Simulation summary

Mg/Nb co-doped tetragonal HfO2 (P42/nmc) with 6.25% Mg and 12.5% Nb on the cation sites (cell and ions relaxed to zero stress, single Hf26Nb4Mg2O64 SQS cell) was studied in r2SCAN+rVV10 (remark: the tetragonal cell is distorted, and is tetragonal only on average), where its mean Bader charge on Nb atoms equals 2.87 e, its mean Bader charge on Hf atoms equals 2.73 e, its mean Bader charge on Mg atoms equals 1.77 e and its mean Bader charge on O atoms equals -1.34 e.